DFT results

[rev-vdW-DF2//r²SCAN+rVV10] amorphous SiO2 with 4.1 OH per nm², tricarbonyl(cycloheptatriene)molybdenum adsorbed on a full inhibitor layer of bis(dimethylamino)dimethylsilane (bound by SiMe2(NMe2)2 + H* → SiC4H12N* + C2H7N; 2.1 per nm²), less one molecule per cell,, 1.45 nm² cell (remark: not checked against measurements; one patch of a glass that a learned potential made; the reference layer relaxed to a lower form; the slab has a lower form): molecular adsorption energy (negative if bound) = -0.72 eV